Calculated properties

* wurtzite AlN (P63mc), Zr on Al's site next to Zr on Al's site, charge +1, spin 1/2, about Cs symmetry, nucleus: Al with 4 N at 1.86 to 1.91 Å, 3.11 Å from the atom with the most spin: r²SCAN on HSE06 geometries (remark: the isotropic part lacks core polarization) a_iso(²⁷Al) -4.85 MHz, ²⁷Al dipolar hyperfine coupling b (A∥ = a_iso + 2b) 3.04 MHz
* θ-Al2O3 (C2/m), F on O's site next to Mg on Al's site, charge -1, spin 1/2, on the O site with 3 Al at a mean 1.83 Å and the Al site with 6 O at a mean 1.93 Å, about C1 symmetry, nucleus: Al with 6 O at 1.78 to 2.04 Å, 3.23 Å from the atom with the most spin: DD-PBE0 on HSE06 geometries (remark: this charge is never the stable one; the isotropic part lacks core polarization) a_iso(²⁷Al) 70.7 MHz, ²⁷Al dipolar hyperfine coupling b (A∥ = a_iso + 2b) 2.76 MHz